| Compound | Case | Method | Remark | Areal energy barrier for the whole domain wall to move by one step, oxygen not leaving its cation tetrahedron [mJ/m²] |
|---|---|---|---|---|
| 180-degree domain wall lying in (010) in ferroelectric Pca21 ZrO$_2$ | tetragonal mode keeps its sign, polar-layer registry maintained, lattice strain of 0% in a and +3% in b, normal to the polar direction | HSE06 on r2SCAN+rVV10 geometries | not checked against measurements | 6.1 |